First-principles data

| Formula | Symmetry | Case | Theory | Lattice constant a [Å] | Lattice parameter b [Å] | c-axis lattice parameter [Å] | D_calc [g/cm³] | ⟨dNN⟩ [Å] | Minimum distance from N to its nearest neighbors [Å] |
|---|---|---|---|---|---|---|---|---|---|
| GeSi5N8 | Pm, #6 | -1% uniaxial strain parallel to [100] | GGA-PBE | 7.640 | 2.958 | 7.747 | 3.540 | 1.747 | 1.725 |